Computed values

1. trigonal ZrTa3W8 (space group P3m1, #156): PET-OMat-S (machine-learned potential) formation energy per atom 0.03 eV per atom
2. Ag2Ga2S3O (space group C2): optPBE-vdW (remark: doubtful: it includes the strain energy of another functional's geometry) formation energy per atom -0.75 eV per atom
3. tetragonal Rb2PdH4 (space group I4/mmm, #139): r2SCAN+rVV10 (remark: doubtful: it includes the strain energy of another functional's geometry) formation energy per atom -0.34 eV per atom
4. hexagonal Sc3RuAl3Sn2 (space group P-62m, #189): HSE06 (remark: doubtful: it includes the strain energy of another functional's geometry) formation energy per atom -0.74 eV per atom
5. Ru2InPb3 (space group Fmmm): HSE06 formation energy per atom 0.28 eV per atom
6. orthorhombic ScNiCu (space group Cmcm, #63): HSE06 (remark: doubtful: it includes the strain energy of another functional's geometry) formation energy per atom -0.36 eV per atom
7. orthorhombic CrFe3Co4 (space group Fmm2, #42): r2SCAN (remark: doubtful: it includes the strain energy of another functional's geometry) formation energy per atom 0.22 eV per atom
8. monoclinic ordered W0.2Mo0.8S2 (space group Cm, #8): rVV10 formation energy per atom -0.96 eV per atom